## O adatom on the Mo(110) surface with an initial Br areal density of 5.3 nm⁻², 1.12 nm² cell
RPBE//rev-vdW-DF2 results
remark: the same calculation in rev-vdW-DF2 missed its lab check on clean surfaces
ΔE_form (ref. H2O(g) and H2(g)): -0.94 eV
adsorption energy difference from the bare surface (positive if weaker): 0.47 eV

## adsorbed CH3C(O)O on Ru(10-15)
RPBE//rev-vdW-DF2 results
remark: the same calculation in rev-vdW-DF2 missed its lab check
formation energy referenced to gas-phase CH4, H2O and H2: 1.30 eV

## F on O's site in amorphous InGaZnO4 of low density (5.24 g/cm³), at an O site originally bonded to Ga at 1.82 Å, Zn at 1.90 Å, In at 2.11 Å, Fermi level at the conduction band minimum, against ½F2 and ½O2
r2SCAN results
remark: a learned potential made the glass; not checked against measurements; one site in one model
E^f (q = +1): -0.87 eV